Calculated properties

crystal; space group; theory; heat of formation [eV per atom]; observed
Mg4Mo2O9; C2/c; r2SCAN+U; -2.55; -
Ti4CP2N; P-3m1; r²SCAN; -1.35; -
Sr3Cu2Si2; C2/m; r²SCAN; -0.28; -
K2Cu3PdF12; C2; r2SCAN+U; -2.08; -
CeNiAsO; P4/nmm; r²SCAN; -2.04; -
Pd3Zn8; C2/m; r²SCAN; -0.39; -
Ag3PtI2Br6; C2/m; r2SCAN+rVV10; -0.32; -
Ba2InMoO6; R-3m; r2SCAN+U; -2.50; -
TlCuAsBr6; C2; r2SCAN+rVV10; -0.51; -
RbAg3Ca4F12; Im-3; r²SCAN; -3.13; -
MgMn2(BO3)2; R3; r2SCAN+U; -2.52; -
Ba3Sr2Mg2; R-3m; r²SCAN; 0.01; -
Li4Y3US8; R-3m; r²SCAN; -2.02; -
Ba2Pt3CuGa4; P-4m2; r²SCAN; -0.73; -
Ca5Mg2Ga; Pbam; r²SCAN; -0.15; -
KNpO2(CO3); P6_3/mmc; r²SCAN; -2.53; -
ordered W0.5Mo0.5Rh2; C2/m; r²SCAN; -0.18; -
CoAs2; Pbca; r²SCAN; -0.24; CoAs2 (marcasite, Pnnm): formation enthalpy = -22 kcal/mol (298 K)
Y4Mg; R-3m; r²SCAN; 0.03; -
LaCu2AlS4; I222; r²SCAN; -1.26; -
TiNb2Zn6; P6/mmm; r²SCAN; -0.14; -
La2Pt3Ge4Si; P-4m2; r²SCAN; -0.89; -
Ca4Bi2Te; I-42d; r2SCAN+rVV10; -1.32; -
Sr2Cu4InGa3; P-4m2; r²SCAN; -0.30; -